DFT results

compound & space group & case & theory & remark & result \\
\hline
aluminium & Fm$\bar{3}$m, no. 225 & randomly distributed Cu_Al substitutional defects, defect-to-lattice-site ratio 25.0:100 & LDA on PBEsol geometries & - & density of states at the Fermi level 0.34 states/(eV atom) \\
tantalum monoarsenide & I4$_{1}$md, no. 109 & unsupported (001) film with a thickness of 0.59 nm, made, asymmetric slab of 4 atomic layers, ordered N adlayer (8.4 atoms/nm²) on the Ta-terminated top surface & PBEsol on rescaled r2SCAN geometries & - & DOS(E$_{F}$) normalised by the number of atoms in the conductor 1.07 states/(eV atom) \\
Ru$_{54}$Si$_{36}$N$_{10}$ in the amorphous state & - & structure obtained by quenching the liquid & r2SCAN on PBEsol geometries & a learned potential made the glass & N(E$_{F}$) 0.55 states/(eV atom) \\
osmium monosilicide & Pm$\bar{3}$m, no. 221 & unsupported (110) film with a thickness of 1.25 nm, made, thickness of 6 atomic planes & r2SCAN & - & density of states at the Fermi level 0.368 states/(eV atom) \\
W$_{60}$Si$_{15}$N$_{25}$ in the amorphous state & - & structure obtained by quenching the liquid & r2SCAN on PBEsol geometries & a learned potential made the glass & N(E$_{F}$) 0.43 states/(eV atom) \\
Nb3Al & Pm-3n & free-standing 0.83 nm diameter [100] nanowire, 16 atoms per repeat, as Al4Nb12 & RPBE on rescaled r2SCAN geometries & - & density of states at the Fermi level 0.825 states/(eV atom) \\
ruthenium monoaluminide & Pm$\bar{3}$m, no. 221 & randomly distributed In_Ru substitutional defects, c = 2.8/100 per lattice site, or 6% relative to Ru sites only & PBEsol & - & density of states at the Fermi level 0.71 states/(eV atom) \\
rhodium monosilicide & Pnma, no. 62 & unsupported (010) film with a thickness of 0.46 nm, made, thickness of 3 atomic planes & PBEsol on rescaled r2SCAN geometries & functionals differ widely on its moments & density of states at the Fermi level 0.885 states/(eV atom) \\
dinickel silicide & Pnma, no. 62 & randomly located silicon vacancy defects (V_Si), defect site fraction 12.0/100 overall, 36% on Si sites, spin-polarized with FM initial guess & r2SCAN on PBEsol geometries & the lattice partly rebuilt itself on relaxing; not fully relaxed; this functional tends to overestimate metals' moments & density of states at the Fermi level 0.65 states/(eV atom) \\
nickel monoaluminide & Pm$\bar{3}$m, no. 221 & randomly distributed Ir_Ni substitutional defects, c = 2.8/100 per lattice site, or 6% relative to Ni sites only & LDA on PBEsol geometries & - & density of states at the Fermi level 0.41 states/(eV atom) \\
HfN & Fm-3m & free-standing 0.39 nm thick (111) film, 3 atomic layers, both faces Hf-terminated & PBEsol on rescaled r2SCAN geometries & - & density of states at the Fermi level 1.02 states/(eV atom) \\
cobalt monoaluminide & Pm$\bar{3}$m, no. 221 & randomly located aluminum vacancy defects (V_Al), defect site fraction 6.1/100 overall, 12% on Al sites, spin-polarized with FM initial guess & r2SCAN on PBEsol geometries & not fully relaxed; this functional tends to overestimate metals' moments & density of states at the Fermi level 0.33 states/(eV atom) \\
platinum dialuminide & Fm$\bar{3}$m, no. 225 & freestanding [100]-oriented nanowire, 0.94 nm in diameter,, wire stoichiometry Al$_{16}$Pt$_{8}$, 24 atoms in the 1D unit cell & r2SCAN & - & density of states at the Fermi level 0.309 states/(eV atom) \\
zirconium(III) nitride & Fm$\bar{3}$m, no. 225 & freestanding [100]-oriented nanowire, 1.03 nm in diameter,, wire stoichiometry Zr$_{16}$N$_{16}$, 32 atoms in the 1D unit cell & RPBE on rescaled r2SCAN geometries & - & density of states at the Fermi level 0.610 states/(eV atom) \\
intermetallic Pd$_{2}$Al$_{3}$ & P$\bar{3}$m1, no. 164 & freestanding [0001]-oriented nanowire, 0.97 nm in diameter,, wire stoichiometry Al$_{14}$Pd$_{10}$, 24 atoms in the 1D unit cell & PBEsol on rescaled r2SCAN geometries & - & density of states at the Fermi level 0.452 states/(eV atom) \\